Simulation summary

| Compound | Symmetry | System | Functional | Remark | Result |
|---|---|---|---|---|---|
| Mg2In7 | P-31m | (0001) surface, 14.4 Å film | r²SCAN | doubtful | D(E) averaged from about 0.2 eV below to about 0.2 eV above EF 0.390 states/eV per atom |
| VRh | - | (001) thin film, about 13 Å thick (on the ordered crystal's own axes), with Ru for the outermost Rh | PBEsol | - | D(E) averaged from about 0.2 eV below to about 0.2 eV above EF 1.210 states/eV per atom |
| Ca3Co4Ga2 | C2/m | (010) surface, 6.1 Å film | PBEsol | - | D(E) averaged from about 0.2 eV below to about 0.2 eV above EF 0.967 states/eV per atom; spin polarization ratio near the Fermi energy -45.36 %; maximum site-projected spin moment 1.217 μB |
| Ca3Mg2Ag | P4/mmm | (110) surface, 7.9 Å film | HSE06 | - | D(E) averaged from about 0.2 eV below to about 0.2 eV above EF 0.643 states/eV per atom |
| Ti3Rh | Cmcm | (001) surface, 8.8 Å film | vdW-DF3-opt1 | - | D(E) averaged from about 0.2 eV below to about 0.2 eV above EF 1.302 states/eV per atom |
| YAuSi | P-62m | - | r²SCAN | - | D(E) averaged from about 0.2 eV below to about 0.2 eV above EF 0.163 states/eV per atom |
| Cu2Al | - | (10-10) thin film, about 11 Å thick ({211} on the underlying cubic axes), with Pt for the outermost Al | TASK | - | D(E) averaged from about 0.2 eV below to about 0.2 eV above EF 0.306 states/eV per atom |
| Fe4Al3 | - | (001) film, about 10 Å thick ({100} on the underlying cubic axes), with In for the outermost Al | AM05 | - | D(E) averaged from about 0.2 eV below to about 0.2 eV above EF 0.753 states/eV per atom; spin polarization ratio near the Fermi energy -31.33 %; maximum site-projected spin moment 2.323 μB |
| Sc2WBiO8 | Cmmm | (010) surface, 3.4 Å film | TASK | - | D(E) averaged from about 0.2 eV below to about 0.2 eV above EF 0.078 states/eV per atom |
| hcp Ti | - | - | HISS | - | D(E) averaged from about 0.2 eV below to about 0.2 eV above EF 0.510 states/eV per atom; mean magnitude of the group velocity on the Fermi surface 4.743 10⁵ m/s |
| Ta3Mo3C4 | P4mm | (110) surface, 6.6 Å film | SG4 | - | D(E) averaged from about 0.2 eV below to about 0.2 eV above EF 0.528 states/eV per atom |
| Ni3Cu | C2/m | - | r²SCAN | - | D(E) averaged from about 0.2 eV below to about 0.2 eV above EF 0.936 states/eV per atom; mean magnitude of the group velocity on the Fermi surface 3.046 10⁵ m/s; spin polarization ratio near the Fermi energy -66.67 %; maximum site-projected spin moment 0.705 μB |
| Ba2PtAuAl4 | Amm2 | (010) surface, 4.3 Å film | HSE06 | - | D(E) averaged from about 0.2 eV below to about 0.2 eV above EF 0.433 states/eV per atom |
| Mn2Pt5Zn | Pbam | (100) surface, 13.6 Å film | HSE06 | - | D(E) averaged from about 0.2 eV below to about 0.2 eV above EF 0.351 states/eV per atom; spin polarization ratio near the Fermi energy -18.64 %; maximum site-projected spin moment 4.485 μB |
| MgNi2Al | P4/mmm | (110) surface, 8.1 Å film | r²SCAN | - | D(E) averaged from about 0.2 eV below to about 0.2 eV above EF 0.571 states/eV per atom |
| MoPt2 | Immm | (100) surface, 6.9 Å film | HSE06 | - | D(E) averaged from about 0.2 eV below to about 0.2 eV above EF 0.566 states/eV per atom |